Q: What does RPBE on r²SCAN geometries give for vacancy-mediated migration of K in cubic RhAl (space group Pm-3m) (occupying the Al lattice site, associated with a missing Al atom) (remark: the same calculation in r2SCAN missed its lab check; an upper bound)?
A: The activation energy for diffusion with a frozen-in vacancy concentration is 1.79 eV.

Task: estimate the optB86b-vdW on r²SCAN geometries result for vacancy-mediated migration of Zr in hexagonal NbN (space group P-6m2) (occupying the Nb lattice site, associated with a missing Nb atom) (remark: the same calculation in r2SCAN missed its lab check).
Answer: activation energy for diffusion with a frozen-in vacancy concentration 2.74 eV